Simulation summary

## Mg-Y-Al compound MgY3Al2 (space group P4/mmm)
PBEsol results
elastic modulus C33: 73.49 GPa
elastic modulus C44: 64.47 GPa
Poisson's ratio ν_H in the Hill approximation: 0.253
longitudinal wave velocity of the polycrystalline aggregate: 5.133 km s⁻¹
polycrystalline shear wave velocity: 2.950 km s⁻¹
θ_D from elastic constants: 338.8 K

## Sr2CuZn2Sb3 (space group P63/mmc), at 0.5 GPa
HSE12 results
calculated direct gap E_g,dir: 0.332 eV

## Sb3Te4 (space group P6_3/m)
PET-OMAD-S (machine-learned potential) results
enthalpy of formation: 0.01 eV atom⁻¹

## Hf-Ga compound Hf5Ga4 (space group P6_3/mcm)
optB88-vdW results
calculated band gap: 0.00 eV

## Cs2NiBrCl5 (space group I4mm), -1.2% biaxial strain in the (001) plane
HSE06 results
calculated direct gap E_g,dir: 1.871 eV
strain energy per atom: 0.633 meV per atom
mean biaxial stress (tension positive): -0.231 GPa

## scandium gallium aluminum nitride (Sc3Ga2Al2N7) (space group R3m), [11-20] axis strained by +2.4%, remaining dimensions unchanged
r2SCAN0 results
calculated band gap: 2.76 eV

## PbCd2SSe2 (space group Cm), on the lattice of HgCd2SSe2
TASK results
orientationally averaged effective hole mass (harmonic average): 1.000 mₑ

## tantalum platinum sulfide (TaPtS4) (space group P2/m)
rev-vdW-DF2 results
DOS near E_F (about ±0.2 eV): 0.557 states/eV per atom

## ordered LaRhSi0.5Ge0.5N (space group Imma), under 7.5 GPa pressure
PBEsol+DMFT results
long-time d-shell moment in the paramagnet (maximum over sites): 0.032 μB
largest instantaneous d-shell magnetic moment: 1.162 μB
quasiparticle mass renormalization: 1.026

## Cu-Zn compound Cu4Zn3 (space group Immm), under 7.5 GPa pressure
HSE06 results
DOS near E_F (about ±0.2 eV): 0.226 states/eV per atom

## Ti-Fe-Al compound Ti4FeAl5 (space group P4/mmm)
WC results
DOS near E_F (about ±0.2 eV): 0.894 states/eV per atom

## barium bismuth fluoride (BaBiF6) (space group R-3m), under 4 GPa pressure
PBEsol results
DOS near E_F (about ±0.2 eV): 0.398 states/eV per atom

## 3R-Lu2CCl2, under uniaxial strain of +2% in the [1-100] direction
r2SCAN+D3(BJ) results
calculated direct gap E_g,dir: 1.306 eV

## ordered In0.5Ga0.5S0.5Se0.5, 2D form, in-plane strain: +0.75%, biaxial
PBEsol results
calculated band gap: 1.79 eV

## ordered Ta1.5Nb0.5O5 (space group P1), under uniaxial strain of -3% in the [100] direction
evGW0@r2SCAN results
calculated band gap: 4.55 eV

## nickel thallium fluoride (NiTl2F6) (space group P-3m1)
PBEsol results
remark: doubtful: two programs disagree under PBEsol
Poisson's ratio ν_H in the Hill approximation: 0.354
longitudinal wave velocity of the polycrystalline aggregate: 2.405 km s⁻¹
polycrystalline shear wave velocity: 1.143 km s⁻¹
θ_D from elastic constants: 157.4 K